1. MgTiTeO6 (P312): PBEsol+SOC me* 0.59 m_0
2. ordered Cs₀.₅Rb₀.₅KAuBi (No. 6): mBEEF me* 0.27 m_0
3. ordered CdS₀.₇₅Te₀.₂₅ (No. 31): r²SCAN+D4 me* 0.14 m_0
4. Ca₂PbTe₃ (No. 164): TASK (remark: doubtful) me* 0.36 m_0
5. NaAgIn₂S₄ (No. 82): r²SCAN+rVV10 me* 0.20 m_0
6. Ca₂AlSbO₆ (No. 12): HLE17 me* 0.52 m_0
7. NaMgHgSb (No. 216): DFT-PBEsol (remark: doubtful: the gap is so narrow that the bands may be inverted) me* 0.15 m_0
8. K₂ZrTeO₆ (No. 225): MGGAC me* 0.42 m_0
9. NaAg₃HfS₄ (No. 215): DFT-PBEsol me* 0.30 m_0
10. CaPbSn2Te4 (P2/m): DFT (r2SCAN) (remark: doubtful) me* 0.14 m_0
11. RbLiCdSe₂ (No. 119): DFT-PBEsol me* 0.17 m_0
12. HgGa₂Se₂ (No. 166): MS2 me* 0.18 m_0
13. SrMg₂SbBi (No. 156): WC me* 0.09 m_0
14. Pb₂Sn₂HgSe₅ (No. 8): hybrid DFT (HSE06) me* 0.24 m_0
15. ordered Cs₀.₅Rb₀.₅CaP (No. 99): TASK me* 0.86 m_0
16. CaPS₂Br (No. 12): r²SCAN+D3(BJ) (remark: doubtful) me* 0.40 m_0
17. Li3BiS4 (I-42m): r²SCAN+SOC me* 0.78 m_0
18. Sc4AlN5 (I4/m): r²SCAN+rVV10 (remark: doubtful) me* 0.29 m_0
19. PtSiS₃ (No. 12): DFT (LDA) me* 0.51 m_0
20. ZrMo₂S₈ (No. 164): rVV10 me* 0.77 m_0
21. Rb₅KO₂Te (No. 123): WC me* 0.36 m_0
22. ordered In₀.₂Al₀.₈As₀.₈Sb₀.₂ (No. 160): DFT (LDA) me* 0.08 m_0
23. ordered Na₀.₅Li₀.₅InSe₂ (No. 82): TASK me* 0.39 m_0
24. LiAg4Br5 (I4/m): DFT-PBEsol me* 0.22 m_0